Simulation summary

LDA predicts that Ni3CuAl2 (P-6m2) has a V/N of 11.1 Å3/atom.
HSE06 gives InScN2 (P3m1) (at 9 GPa) a computed minimum vertical band gap of 2.097 eV.
PBE+U gives Tl$_{2}$Mn$_{4}$O$_{9}$ (#12) a V/N of 13.5 Å3/atom.
LDA predicts that 2H-WS$_{2}$ has an electron effective mass m* of 0.52 mₑ.
GW (G₀W₀@PBE) gives ordered Hf$_{0.5}$Ti$_{0.5}$O$_{2}$ (#115) a computed minimum vertical band gap of 3.929 eV.
MACE-MPA-0 (machine-learned potential) gives TiSnTe4 (P2/m) (remark: doubtful: it includes the strain energy of another functional's geometry) a formation energy of -0.41 eV/atom.
PET-OMAD-S+D3(BJ) (machine-learned potential) gives ordered GaTe$_{0.25}$Se$_{0.25}$S$_{0.5}$ (#156) (remark: without LO-TO splitting) a highest-frequency Γ mode without LO–TO splitting of 329 cm⁻¹.
PET-OMat-S (machine-learned potential) gives Pt3Cu3Al2 (R-3m) an elastic stiffness c11 of 268.5 GPa, an elastic stiffness c12 of 127.8 GPa, an elastic stiffness c13 of 113.6 GPa, an elastic stiffness c33 of 244.3 GPa and an elastic stiffness c44 of 25.30 GPa.
CHGNet 0.3.0 (machine-learned potential) gives FeB$_{2}$ (#191) (+2.4% uniaxial strain along [0001], other dimensions held) a strain-induced change in total energy of 2.684 meV per atom and a uniaxial stress (tension positive) of 4.228 GPa.
AM05 gives HfTaNb$_{2}$N$_{4}$ (#166) (remark: doubtful: it includes the strain energy of another functional's geometry) a formation energy of -1.26 eV/atom.
vdW-DF gives RuNiCu$_{2}$ (#123) (at 6 GPa) a density of electronic states g(E) within roughly 0.2 eV on either side of the Fermi level of 1.175 states/eV per atom.
PBE gives In$_{4}$AsN$_{3}$ (#215) (remark: without LO-TO splitting) a highest-frequency Γ mode without LO–TO splitting of 445 cm⁻¹.